## Ga₂B₄N₅P (space group #156), on the lattice of Al2B4N5P
rVV10 results
density of states N(E) averaged over approximately EF ± 0.4 eV: 0.181 states/eV per atom